rev-vdW-DF2 run on the reaction Ta(Cp)* → Ta* + (Cp)* on Si-terminated TaSi2(10-12) (remark: this method puts whole depositions too far uphill) finished: reaction energy (each species adsorbed separately) = 2.52 eV